DFT results

crystal & symmetry & case & theory & remark & log10 of the vacancies per host atom needed to trap half of the O (100 °C) & log10 of the vacancies per host atom needed to trap half of the O (400 °C) & log10 of the vacancies per host atom needed to trap half of the O (800 °C) \\
\hline
cubic zirconium(III) nitride & Fm-3m, no. 225 & O at a vacancy trap on the Zr sublattice & r2SCAN meta-GGA & not checked against measurements; a site further from the vacancy may bind it more & -2.1 & -1.6 & -1.4 \\